* CN|Si1Ge2Si1|NC at −3% strain with 19×10¹² electrons per cm²: LDA (charged gate) gate voltage -1.91 V, capacitance-equivalent thickness 1.68 nm